Calculated properties

Ni$_3$InGa$_2$ in P6/mmm (compare: mixture) was studied in GGA-PBEsol, where its PBEsol band gap equals 0.00 eV.
Sc$_2$TcCu in Fm$\bar{3}$m (compare: elements) was studied in GGA-PBEsol, where its PBEsol band gap equals 0.00 eV.